Computed values

lutetium yttrium aluminum oxide LuYAl2O6 [Fm-3m, no. 225] | PBEsol | hole eff. mass (directional harmonic avg.) 0.730 m_0
MgZnSi2O6 [Cm, no. 8], +2% uniaxial strain parallel to [010] | optB88-vdW (remark: doubtful) | hole eff. mass (directional harmonic avg.) 2.381 m_0
barium strontium hafnium oxide BaSrHf2O6 [P4/mmm, no. 123], +2% uniaxial strain parallel to [010] | PBE (remark: doubtful) | hole eff. mass (directional harmonic avg.) 1.276 m_0
potassium lithium tantalum oxide KLiTa2O6 [R32, no. 155] | PBE | hole eff. mass (directional harmonic avg.) 2.206 m_0
M'-lutetium tantalate, biaxially strained by +3% in the (001) plane, cell otherwise fixed | PBE | hole eff. mass (directional harmonic avg.) 2.698 m_0
W2MoS5Se [Cm], +2% uniaxial strain along [010], other dimensions held | GFN1-xTB (tight binding) | hole eff. mass (directional harmonic avg.) 1.005 m_0
InAlO3 [C2/m] | PBEsol (remark: doubtful) | hole eff. mass (directional harmonic avg.) 4.325 m_0
dilead molybdate [C2/m, no. 12], +2% uniaxial strain parallel to [010] | revPBE | hole eff. mass (directional harmonic avg.) 2.411 m_0